First-principles data

With r2SCAN+rVV10, we obtain for GaGeSe (R-3m) a volume of 24.1 Å³ per atom.

Calculations on AlTi4N3(0001)/InP(110) with r2SCAN+rVV10 with HSE06 band edges (remark: this method failed a lab check: a barrier's change between two metals on one substrate) yield an electron barrier of 0.0739 eV and a hole barrier of 1.31 eV.

With r2SCAN+rVV10, we obtain for YSi(010) deposited on cubic BN(110) (remark: this method failed a lab check: work of separation) a work of separation of 1.22 J/m².

With r2SCAN+rVV10, we obtain for Imma Zn2SnO4(101) [spinel (111)] on R-3 CaSnO3(01-12) a work of separation of 1.66 J/m², a shortest distance across of 1.93 Å and an interface dipole of -0.129 eV.

Calculations on Cs2PtC2(10-10) grown on Ta3N5(001), fit 2 with r2SCAN+rVV10 with HSE06 band edges yield a valence offset (film less substrate) of 0.572 eV and a conduction offset (film less substrate) of -0.149 eV.

With r2SCAN+rVV10, we obtain for V3Sn(111) deposited on Pt2Si(101) a work of separation of 4.19 J/m², a shortest distance across of 2.53 Å and a contact potential of -1.01 eV.

Calculations on KLuS2(0001) deposited on KZnF3(100), fit 2 with r2SCAN+rVV10 yield a work of separation of 0.766 J/m², a shortest distance across of 2.31 Å and an interface dipole of -2.78 eV.

With r2SCAN+rVV10 with HSE06 band edges, we obtain for tetragonal PbTiO3(100) grown on Sc2Te3(001) a valence offset (film less substrate) of -2.79 eV and a conduction offset (film less substrate) of -0.266 eV.

With r2SCAN+rVV10, we obtain for SrHg(110) deposited on BAs(110) (remark: this method failed a lab check: work of separation) a work of separation of 1.40 J/m².

Calculations on Er(10-10) deposited on Bi2Te3(0001) with r2SCAN+rVV10 (remark: this method failed a lab check: work of separation) yield a work of separation of 2.24 J/m².

With r2SCAN+rVV10, we obtain for monolayer BiOCl stacked on monolayer In2Se3-down a binding energy of 11.2 meV/Å², a spacing of 3.40 Å and an interface dipole of -0.0334 eV.

Calculations on monolayer W0.25Mo0.75Te2 stacked on monolayer WTe2 with HSE06 with r2SCAN's spin-orbit shift yield a calculated lower sheet's gap of 1.14 eV and a calculated upper sheet's gap of 1.33 eV.

Calculations on the La2SiO5(100)–Pt(111) interface with r2SCAN+rVV10 (remark: this method failed a lab check: a work of adhesion's change between two substrates) yield a work of separation of 1.23 J/m², a work of adhesion (at most twice the metal's surface energy) of 1.23 J/m² and a contact angle of 114 degrees.

Calculations on monolayer Ca(OH)2 stacked on monolayer MoSTe with r2SCAN+rVV10 yield a binding energy of 13.8 meV/Å², a spacing of 2.63 Å and an interface dipole of -0.171 eV.

With r2SCAN+rVV10, we obtain for Fm-3m Ag(111) on I4/mmm SrO2(001) (remark: this method failed a lab check: work of separation) a work of separation of 0.872 J/m².

Calculations on monoclinic MoO2(10-1) deposited on BaCO3(001), fit 2 with r2SCAN+rVV10 (remark: this method failed a lab check: work of separation) yield a work of separation of 0.320 J/m².

Calculations on the (30-31) surface of KBaHg6 (P-6m2) with DFT-r2SCAN yield a surface energy of 0.36 J/m².

With DFT-r2SCAN, we obtain for ordered ZnTe0.125Se0.875 (P-4m2) a shear modulus of 29 GPa and a Young's modulus of 76 GPa.

Calculations on Ti(0001) deposited on t-HfO2(100), fit 4 with r2SCAN+rVV10 (remark: this method failed a lab check: work of separation) yield a work of separation of 2.54 J/m².

Calculations on La3CuGe3 (Imm2) (partner: MgO(001), face: (0 0 1)) with DFT-r2SCAN yield a work of adhesion to MgO(001) by r2SCAN of 0.31 J/m².

With r2SCAN+rVV10 with HSE06 band edges, we obtain for WSi2N4 on HgI2 (remark: this method failed a lab check: barrier for holes) a hole barrier from the lower sheet into the upper of -0.785 eV.

With r2SCAN+rVV10, we obtain for Ca3Ti2O7(110) deposited on GdNbO4(010) a work of separation of 1.14 J/m² and a shortest distance across of 2.20 Å.

With r2SCAN+rVV10, we obtain for Au(111) deposited on Bi2TeO6(111) (remark: this method failed a lab check: work of separation) a work of separation of 0.641 J/m².

Calculations on the Cd0.875Zn0.125Te/Cd0.4375Mg0.5625Se0.125Te0.875 heterojunction, pseudomorphic on Zn0.25Cd0.75Te(001) with HSE06 with spin–orbit coupling yield an electron barrier from the first layer into the second of 0.329 eV, a hole barrier from the first layer into the second of 0.464 eV, a calculated first layer's gap of 1.30 eV and a calculated second layer's gap of 2.10 eV.